| crystal | symmetry | method | ΔH_f [eV atom⁻¹] | lab value |
|---|---|---|---|---|
| PbCeN | P4/nmm | r²SCAN | -1.17 | - |
| lithium technetium hydride (Li3TcH6) | Pnnm | r²SCAN | -0.31 | - |
| sodium scandium aluminum sulfide (Na4Sc3AlS8) | R-3m | r²SCAN | -1.84 | - |
| Ra | Im-3m | r²SCAN | 0.00 | - |
| Mg5Pd2Au intermetallic | Pbam | r²SCAN | -0.53 | - |
| ScZr2In3 intermetallic | Cmmm | r²SCAN | -0.47 | - |
| strontium copper antimonide (SrCuSb) | P63/mmc | r²SCAN+rVV10 | -0.83 | - |
| Pd5CuBi2 intermetallic | Pmma | r²SCAN | -0.18 | - |
| strontium aluminum silicide (Sr2AlSi2) | C2/m | r²SCAN | -0.42 | - |
| BaPuCl4 | C2/c | r²SCAN+U | -2.63 | - |
| sodium lithium gold oxide (NaLi4AuO4) | C2/m | r²SCAN | -1.58 | - |
| EuPb3 | Pm-3m | r²SCAN | -0.49 | formation enthalpy -41.94 kcal/mol (AuCu3 type, 298 K, DTA) |
| C17H16INO2 | P21 | r²SCAN+rVV10 | -0.11 | - |
| LaNiPdAl intermetallic | P-3m1 | r²SCAN | -0.69 | - |
| niobium indium silicide (Nb6InSi) | Pm-3 | r²SCAN | -0.21 | - |
| MgPd2Au6 intermetallic | P42/mnm | r²SCAN | -0.28 | - |